Simulation summary

Calculations on Ba1 P2 Zr1 in No. 166 with DFT (PBEsol) yield a density of states within about 0.2 eV of the Fermi energy of 0.198 states/eV per atom, an average vF of 5.440 10⁵ m/s, an arithmetic mean of the Voigt and Reuss shear moduli of 44.66 GPa, a Hill-averaged Young's modulus of 112.2 GPa, a C11 of 123.8 GPa and a C12 of 36.88 GPa. With DFT (PBEsol), we obtain for the L21 CeCu2In (110) surface (9.4 Å film) (remark: doubtful) a density of states within about 0.2 eV of the Fermi energy of 2.000 states/eV per atom. Calculations on the Mo1 N2 Ta1 (10-10) surface in No. 164 (12.4 Å film) with mBEEF yield a density of states within about 0.2 eV of the Fermi energy of 0.413 states/eV per atom. With WC, we obtain for the Ag2 Nb3 (110) surface in No. 139 (9.5 Å film) a density of states within about 0.2 eV of the Fermi energy of 0.700 states/eV per atom.